First-principles data

With vdW-DF2, we obtain for AlB4N5 in Imm2 a theoretical minimum direct band gap of 3.932 eV. Calculations on the Mg-Ru-Ag compound Mg₄RuAg₃ in No. 123 with DFT-LDA yield a N(E) within ~0.2 eV of EF of 0.551 states/eV per atom. Calculations on the Cr-Sn compound Cr₃Sn in No. 223 with HSE06 hybrid DFT (remark: doubtful: it includes the strain energy of another functional's geometry) yield an enthalpy of formation of 1.2 eV atom⁻¹. With GGA-PBEsol, we obtain for copper gallium indium oxide (Cu₂GaInO₄) in No. 164 a theoretical minimum direct band gap of 0.981 eV.